DFT results

* orthorhombic SiTe2 (Fdd2, orthorhombic): G0W0 from r2SCAN one-shot GW band gap 2.14 eV